Calculated properties

reaction Ru(dmbd)(CO)3* → Ru(dmbd)(CO)2* + CO* on Ru(0001) precovered with 10.1 H per nm², 1.59 nm² cell, dmbd: 2,3-dimethylbutadiene by rev-vdW-DF2 (remark: the search may have missed a lower arrangement of the layer) => Ru-C bond length in the transition state (breaking bond) 2.19 Å, magnitude of the imaginary frequency at the transition state in the rigid-slab approximation 13 1/cm, net adsorbate charge at the transition state from Bader analysis -0.77 e, ΔE_ZPE‡ for the forward reaction 0.02 eV
HfO2(-111) (monoclinic, hydroxylated, 2.3 terminal OH nm⁻² + 2.3 bridging OH nm⁻²), N atom (bonded to 2 C and Hf, and to Hf of the surface) of intact adsorbed HfCp(NMe2)3, at a coverage of 0.76/nm² by PBEsol ΔSCF on r2SCAN+rVV10 geometries (remark: its lab check passed, but had no case like this) => binding energy Eb of the nitrogen 1s level with respect to the vacuum level of the surface without adsorbates (calibrated to one measured line) 403.66 eV